Within HSE06 on r2SCAN geometries, an O atom (bonded to 2 In and 2 Zn; 3.19 Å from the defect) at an O vacancy holding one H (charge -1; as H on metal; the missing O was bonded to 3 Zn; nearest metals Zn at 1.7 Å, Zn at 1.7 Å, Zn at 2.8 Å, Zn at 3.1 Å and In at 3.1 Å) in amorphous indium-zinc oxide (1:2 In:Zn) (remark: such values missed their lab check; a learned potential made the glass; it may ionize in a larger cell; metals trap two of the electrons, and in HSE06 such forms are almost never as stable as charge +1; includes a lasting rearrangement of the glass) is found to have a nuclear quadrupole coupling constant C_Q of ¹⁷O of 2.88 MHz. An O atom (bonded to 1 In and 3 Zn; 3.69 Å from the defect) at interstitial H (charge +1; as a hydroxyl; nearest metals Zn at 2.4 Å, Zn at 2.4 Å, Zn at 2.5 Å, Zn at 2.5 Å and In at 3.0 Å) in amorphous In-Zn oxide (In:Zn = 1:3) was studied in HSE06 on r2SCAN geometries (remark: such values missed their lab check; a learned potential made the glass; includes a lasting rearrangement of the glass), where its nuclear quadrupole coupling constant C_Q of ¹⁷O equals 1.16 MHz. An O atom (bonded to 1 In and 3 Zn; 3.19 Å from the defect) at interstitial H (charge -1; as H on metal; nearest metals Zn at 1.6 Å, In at 2.0 Å, In at 3.3 Å, In at 3.3 Å and Zn at 3.4 Å) in a-InGaZnO (In:Ga:Zn = 5:1:6) was studied in HSE06 on r2SCAN geometries (remark: such values missed their lab check; a learned potential made the glass; usually not the lowest form at this charge; the sign means little, as η is near 1), where its nuclear quadrupole coupling constant C_Q of ¹⁷O equals 1.90 MHz. An O atom (bonded to 3 Ga; 3.21 Å from the defect) at an O vacancy (charge +2; the missing O was bonded to 3 Ga; nearest metals Ga at 1.6 Å, Ga at 2.1 Å, Ga at 2.2 Å, Ga at 3.1 Å and Ga at 3.3 Å) in a-Ga2O3 was studied in LAK on r2SCAN geometries (remark: such values missed their lab check; a learned potential made the glass; includes a lasting rearrangement of the glass), where its nuclear quadrupole coupling constant C_Q of ¹⁷O equals 5.24 MHz. Within r²SCAN, an O atom (bonded to 2 In and 1 Zn; 3.27 Å from the defect) at an O vacancy holding one H (charge +1; as H on metal; the missing O was bonded to 4 In; nearest metals In at 2.1 Å, In at 2.2 Å, In at 2.4 Å, In at 2.7 Å and Zn at 3.0 Å) in a-InGaZnO (In:Ga:Zn = 2:1:3) (remark: such values missed their lab check; a learned potential made the glass) is found to have a nuclear quadrupole coupling constant C_Q of ¹⁷O of 4.59 MHz and a quadrupole asymmetry parameter η of 0.55. Within r²SCAN, an O atom (bonded to 3 In; 3.56 Å from the defect) at an O vacancy (charge +2; the missing O was bonded to 1 In and 3 Zn; nearest metals Zn at 1.8 Å, Zn at 2.0 Å, In at 2.7 Å, Zn at 2.7 Å and In at 3.3 Å) in amorphous indium-zinc oxide (2:1 In:Zn) (remark: such values missed their lab check; a learned potential made the glass) is found to have a nuclear quadrupole coupling constant C_Q of ¹⁷O of 4.28 MHz and a quadrupole asymmetry parameter η of 0.53. An O atom (bonded to 4 In at 2.08 to 2.25 Å) in amorphous indium-gallium oxide (2:1 In:Ga) (defect-free, quenched sample 4) was studied in r²SCAN (remark: such values missed their lab check; a learned potential made the glass), where its nuclear quadrupole coupling constant C_Q of ¹⁷O equals -1.41 MHz and its quadrupole asymmetry parameter η equals 0.48. An O atom (bonded to 2 In and 2 Ga; 3.89 Å from the defect) at interstitial H (charge -1; as a hydroxyl; nearest metals Ga at 2.3 Å, Ga at 2.6 Å, In at 2.6 Å, Ga at 2.6 Å and In at 2.7 Å) in amorphous indium-gallium oxide (1:1 In:Ga) was studied in r²SCAN (remark: such values missed their lab check; a learned potential made the glass; metals trap two of the electrons, and in HSE06 such forms are almost never as stable as charge +1; includes a lasting rearrangement of the glass), where its nuclear quadrupole coupling constant C_Q of ¹⁷O equals -2.08 MHz and its quadrupole asymmetry parameter η equals 0.50. Within HSE06 on r2SCAN geometries, an O atom (bonded to 1 In and 3 Zn; 3.29 Å from the defect) at an O vacancy (charge 0; the missing O was bonded to 1 In and 3 Zn; nearest metals Zn at 1.7 Å, Zn at 1.7 Å, Zn at 1.7 Å, In at 2.5 Å and In at 3.4 Å) in amorphous In-Zn oxide (In:Zn = 1:5) (remark: such values missed their lab check; a learned potential made the glass) is found to have a nuclear quadrupole coupling constant C_Q of ¹⁷O of 2.63 MHz. Within HSE06 on r2SCAN geometries, an O atom (bonded to 3 Ga and 1 Zn at 1.83 to 2.44 Å) in amorphous gallium-zinc oxide (5:1 Ga:Zn) (defect-free, quenched sample 3) (remark: such values missed their lab check; a learned potential made the glass) is found to have a nuclear quadrupole coupling constant C_Q of ¹⁷O of 4.38 MHz. An O atom (bonded to 2 In and 1 Ga at 1.87 to 2.14 Å) in amorphous In-Ga-Zn oxide (In:Ga:Zn = 2:3:1) (defect-free, quenched sample 3) was studied in r²SCAN (remark: such values missed their lab check; a learned potential made the glass), where its nuclear quadrupole coupling constant C_Q of ¹⁷O equals 3.79 MHz and its quadrupole asymmetry parameter η equals 0.26. Within LAK on r2SCAN geometries, an O atom (bonded to 1 Ga and 2 Zn; to 1 In, 1 Ga and 2 Zn without the defect; 1.90 Å from the defect) at an O vacancy with one H 3.9 Å away (charge -1; as H on metal; the missing O was bonded to 2 Ga and 1 Zn; the metals nearest to the vacant site are Zn at 1.2 Å, Ga at 1.8 Å, Ga at 2.2 Å, Zn at 3.1 Å and Zn at 3.6 Å) in a-InGaZnO (In:Ga:Zn = 1:3:2) (remark: such values missed their lab check; a learned potential made the glass; metals trap two of the electrons, and in HSE06 such forms are almost never as stable as charge +1; includes a lasting rearrangement of the glass) is found to have a nuclear quadrupole coupling constant C_Q of ¹⁷O of 4.25 MHz. An O atom (bonded to 1 In, 1 Ga and 1 Zn; 3.82 Å from the defect) at interstitial H (charge +1; as a hydroxyl; nearest metals Ga at 2.4 Å, In at 2.7 Å, Ga at 3.0 Å, Zn at 3.1 Å and Ga at 3.4 Å) in a-InGaZnO (In:Ga:Zn = 1:4:1) was studied in LAK on r2SCAN geometries (remark: such values missed their lab check; a learned potential made the glass), where its nuclear quadrupole coupling constant C_Q of ¹⁷O equals 4.40 MHz. An O atom (bonded to 2 Ga and 1 Zn; 3.40 Å from the defect) at interstitial H (charge -1; as a hydroxyl; nearest metals Ga at 2.5 Å, Zn at 2.5 Å, Zn at 2.5 Å, Zn at 2.6 Å and Ga at 2.7 Å) in amorphous gallium-zinc oxide (2:1 Ga:Zn) was studied in HSE06 on r2SCAN geometries (remark: such values missed their lab check; a learned potential made the glass; metals trap two of the electrons; includes a lasting rearrangement of the glass), where its nuclear quadrupole coupling constant C_Q of ¹⁷O equals 5.50 MHz. An O atom (neighbours Ga at 1.87 Å (which has 4 O), Ga at 1.90 Å (4 O), Ga at 2.03 Å (3 O); 2.57 Å from the defect) at an O vacancy holding one H (charge -1; as H on metal; the missing O was bonded to 1 In and 2 Ga; nearest metals In at 1.9 Å, Ga at 2.0 Å, Ga at 2.8 Å, Ga at 3.5 Å and Ga at 3.6 Å) in amorphous In-Ga oxide (In:Ga = 1:5) was studied in LAK on r2SCAN geometries (remark: such values missed their lab check; a learned potential made the glass; it may ionize in a larger cell; metals trap two of the electrons, and in HSE06 such forms are almost never as stable as charge +1), where its nuclear quadrupole coupling constant C_Q of ¹⁷O equals 4.65 MHz and its quadrupole asymmetry parameter η equals 0.46. An O atom (bonded to 3 In; 3.42 Å from the defect) at an O vacancy holding two H (charge 0; as two H on metals; the missing O was bonded to 3 In; nearest metals In at 1.8 Å, In at 2.2 Å, In at 2.3 Å, In at 3.1 Å and In at 3.3 Å) in amorphous In-Zn oxide (In:Zn = 5:1) was studied in LAK on r2SCAN geometries (remark: such values missed their lab check; a learned potential made the glass; includes a lasting rearrangement of the glass), where its nuclear quadrupole coupling constant C_Q of ¹⁷O equals 4.58 MHz.